Simulation summary

Formula, System, Theory, Remark, "Core-level In 3d binding-energy shift (relative to its element's mean in the defect-free film, mean over 16 sites where that is In) [eV]", "Core-level In 3d binding-energy shift (relative to its element's mean in the defect-free film, lowest of 16 sites where that is In) [eV]", "Core-level In 3d binding-energy shift (relative to its element's mean in the defect-free film, highest of 16 sites where that is In) [eV]", "Core-level In 3d binding-energy shift (relative to its element's mean in the defect-free film, mean over the 8 sites where it's bonded to 5 O) [eV]", "Core-level In 3d binding-energy shift (relative to its element's mean in the defect-free film, mean over the 7 sites where it's bonded to 6 O) [eV]"
a-In2O3, metal atom (of those within 4 Å) whose 1s level changes most at interstitial H (charge +1), r2SCAN ΔSCF, "not checked against measurements; a learned potential made the glass; without the cell's charged background, about 0.2 eV higher per unit of positive charge; some sites aren't minima in HSE06; some sites include a lasting rearrangement of the glass", 0.27, -0.13, 0.86, 0.31, 0.13